We ran HSE06//r²SCAN+rVV10 on a single Ge adatom on Si(111), with one Cl on each top Si atom (remark: the same calculation in r2SCAN+rVV10 missed its lab check on barriers; the adatom is metastable, as it's lower once it enters or rearranges the surface; it may sink or react before it hops; the program warned about an electronic state) and found that its minimum activation energy for surface diffusion by hopping is 0.594 eV.
When a free-standing (100) nanofilm (thickness 1.75 nm) of cobalt monosilicide (P2₁3, #198) (32 atomic layers, both faces Co/Si-terminated and cut 0.87 Å above the next Co/Si layer, with 5.2 F atoms/nm² adsorbed in an ordered layer on the top face) is calculated with PBEsol on rescaled r²SCAN geometries (remark: functionals differ widely on its moments), the maximum magnetic moment per atomic site is 0.00 μB.
We ran GGA-PBEsol on the band of the bend of OH bonded to Mg and Si (the higher in wavenumber of 2 such; one mode per cell) at the reacting site after the step Mg-O-H* + HfCl4 → Mg-O-HfCl3* + HCl (earlier: MgCp2 binds at O-H and loses Cp as CpH, then H2O replaces the grafted group's Cp with OH, releasing CpH) on OH-terminated α-cristobalite SiO₂(101) with 4.9 single Si-OH groups per nm² (1.6 nm² cell) (remark: not checked against measurements; the product may have lower forms; rough, from few k-points) and found that its infrared band strength per cell, summed over the two in-plane axes is 110 km/mol.
We ran rev-vdW-DF2 on the reaction Cu(dmap)2* + H* → Cu(dmap)* + Hdmap* on Al/Cu-terminated η2-CuAl(001) (axes b < c < a) (Hdmap: 1-dimethylamino-2-propanol, dmap: 1-dimethylamino-2-propoxide) and found that its TS Cu···O distance (bond cleavage) is 2.47 Å, its d(O–H) at the transition state for the incipient bond is 1.29 Å, its magnitude of the imaginary frequency at the transition state in the rigid-slab approximation is 1331 cm⁻¹, its net atomic Bader charges summed over the adsorbate in the transition state is -1.21 e and its change in forward activation energy on including zero-point energy is -0.12 eV.
When Co on Al's site in alpha-Al2O3 (R-3c) (net spin 1 μB at charge +1 and 0 μB at charge 0) is calculated with r²SCAN + one-dimensional multiphonon theory with HSE06 coupling (remark: such values missed their lab check badly, and real capture can be far faster), the σ_p (direct multiphonon, 300 K, q = 0) is 1.5e-15 cm².
We ran transition-state theory on PBEsol with r²SCAN+rVV10's prefactor on one Ta adatom at the A step of Cu(111), the step with a square microfacet (remark: the same calculation in r2SCAN+rVV10 missed its lab check on barriers; the adatom is metastable, as it's lower once it enters or rearranges the surface; functionals disagree on its spin) and found that its hop-over (roll-over) step-descent rate per path at 25 °C is 6.4e-09 s⁻¹, its hop-over (roll-over) step-descent rate per path at 100 °C is 8.7e-05 s⁻¹, its hop-over (roll-over) step-descent rate per path at 250 °C is 4.5 s⁻¹ and its hop-over (roll-over) step-descent rate per path at 400 °C is 1800 s⁻¹.
When the recoil ejection of O from the surface of chlorinated monoclinic HfO2(-111), with 2.3 terminal Cl and 6.9 bridging Cl per nm² (kick 25° from the outward normal at a random open azimuth to the O atom, which has 3 O-Hf bonds to the surface and lies 2.20 Å below the highest atom, 1.31 nm² cell at 0 K, one trajectory after a recoil of 11.75 eV) is calculated with r²SCAN molecular dynamics, the maximum restoring force F_max on O is 8.12 eV/Å, the outward normal displacement of O at peak force is 1.20 Å, the off-normal flight angle at the point of O escape is 14 deg, the E_kin,∥(O) on clearing the surface is 0.05 eV, the slab kinetic energy as the O atom clears the surface is 0.81 eV and the displacement of the most displaced slab atom as the oxygen atom clears the surface is 0.62 Å.
We ran RPBE//r²SCAN+rVV10 on the reaction Sn* + 2 GaCl3(g) → [2 Ga in Sn's place, with 2 Cl adsorbed]* + SnCl4(g) at a top Sn atom (originally bonded to 5 O) on (110)-oriented rutile SnO₂ with a bare surface (1.29 nm² cell) (remark: not checked against measurements; sensitive to the slab's thickness; the new atom lies far from the old one's site) and found that its ΔE_rxn of the conversion is -1.71 eV.
When I* on Si-terminated tetragonal WSi₂(112) pre-covered with 4.8 CH₃ nm⁻² (1.24 nm² cell) is calculated with rev-vdW-DF2 (remark: the surface itself rearranges), the closest I(ads)–Si(surf) contact is 2.65 Å and the closest I(ads)–W(surf) contact is 2.99 Å.
When a phosphorus atom occupying a germanium lattice site complexed with an antimony atom occupying a silicon lattice site in zinc-blende SiGe (F-43m, #216) (an ordered alloy, charge +1, spin 1/2, about C3v symmetry, nucleus: Si with 4 Ge at 2.40 Å, 10.25 Å from the atom with the most spin, mean of 3 alike) is calculated with DD-PBE0 on HSE06 geometries, the N↑ − N↓ in the atom's Voronoi cell is 0.009 electrons.
We ran optB88-vdW//rev-vdW-DF2 on the elementary step CH₃CH₂I* → CH₃CHI* + H* on Cl-covered Ru(0001) with 5.9 preadsorbed Cl atoms per nm² (1.02 nm² cell) (remark: not checked against measurements) and found that its reaction energy at infinite separation of the adsorbed species is 0.40 eV.
When the gas-phase protolysis NbH3Cp2 + N2H4 → NbH3(NH2NH)Cp + CpH is calculated with PBE0-D3(BJ)//ωB97X-D3(BJ) (remark: the same calculation in ωB97M-V missed its lab check on transition metals' reaction enthalpies), the enthalpy of reaction at 298 K is 116.4 kJ mol⁻¹.